A Ni atom (bonded to 2 O and 2 N) of gaseous bis(1-dimethylamino-2-methyl-2-propoxo)nickel (Ni(dmamp)2) (isolated molecule) was studied in r2SCAN+rVV10, where its bond length Ni-O equals 1.83 Å and its bond length Ni-N equals 1.92 Å.